Simulation summary

DFT (r2SCAN) predicts that orthorhombic LaYO3 (Pnma) has a density of 6.00 g/cm³, an energy above competing phases of 16 meV/atom and a cohesive energy of 7.08 eV/atom.
hybrid DFT (HSE06) predicts that Al2CS (I-42d) has a theoretical least direct gap of 2.51 eV.
DFT (r2SCAN) predicts that the (211) face of cubic Laves phase ScNi2 (nonmagnetic calculation) has a surface energy of 2.10 J/m².
DFT (r2SCAN) gives Nb54N (P4/mmm) (nonmagnetic calculation) a density of 8.52 g/cm³, a cohesive energy of 6.45 eV/atom and a states at Fermi level of 1.344 per eV per atom.